First-principles data

According to HSE06, the neutral zinc vacancy (V_Zn) in tetragonal Sc4Ni5Zn in P4/mmm, no. 123 (40-atom cell, from the pure elements) (remark: doubtful: it includes the strain energy of another functional's geometry) has a defect formation enthalpy ΔHf of 1.83 eV.
According to rev-vdW-DF2, the neutral scandium vacancy (V_Sc) in trigonal ScTiIr in P31m, no. 157 (27-atom cell, from the pure elements) (remark: doubtful: it includes the strain energy of another functional's geometry) has a defect formation enthalpy ΔHf of 3.56 eV.
At the PBEsol level, neutral interstitial hydrogen (H_i) in orthorhombic ordered AlP0.4Sb0.6 in Imm2, no. 44 (30-atom cell, from the pure elements) shows a defect formation enthalpy ΔHf of 1.07 eV.
According to r2SCAN, the neutral phosphorus vacancy (V_P) (site 2 of 3) in monoclinic In2NP in Cm, no. 8 (36-atom cell, from the pure elements) has a defect formation enthalpy ΔHf of 1.51 eV.